When CrVO4-type VPO4 [Cmcm] (at 300 K) is calculated with r2SCAN+U, the lattice thermal conductivity within one 100 nm grain (a) is 16 W/(m K), the lattice thermal conductivity within one 100 nm grain (b) is 11 W/(m K) and the lattice thermal conductivity within one 100 nm grain (c) is 12 W/(m K).
We ran r2SCAN+U on Sr3ScCrO6 [R-3c] (at 300 K) and found that its lattice thermal conductivity within one 100 nm grain (a) is 3.8 W/(m K), its lattice thermal conductivity within one 100 nm grain (b) is 3.8 W/(m K) and its lattice thermal conductivity within one 100 nm grain (c) is 11 W/(m K).
When tetragonal SrGaAlS$_4$ (strontium gallium aluminum sulfide) [P4/nbm] (absolute temperature 600 K) is calculated with r2SCAN meta-GGA, the lattice thermal conductivity within one 100 nm grain (a) is 0.94 W/(m K), the lattice thermal conductivity within one 100 nm grain (b) is 0.94 W/(m K) and the lattice thermal conductivity within one 100 nm grain (c) is 3.0 W/(m K).
When hexagonal Dy$_3$NiGaSe$_7$ (dysprosium nickel gallium selenide) [P6$_3$] (absolute temperature 600 K) is calculated with r2SCAN meta-GGA, the lattice thermal conductivity within one 100 nm grain (a) is 0.48 W/(m K), the lattice thermal conductivity within one 100 nm grain (b) is 0.48 W/(m K) and the lattice thermal conductivity within one 100 nm grain (c) is 0.64 W/(m K).